First-principles data

Compound  Space group  Functional  Result  measured
tetragonal CuCr2O4  #141  r2SCAN+U  mass density 5.40 g/cm³; ΔE vs. competing phases 15 meV atom⁻¹  density 5.4 g/cm³ (tetragonal spinel)
ZnIn2SnSb4  #121  r2SCAN+rVV10  mass density 5.69 g/cm³; ΔE vs. competing phases 5 meV atom⁻¹; cohesive energy Ec 2.84 eV/atom  -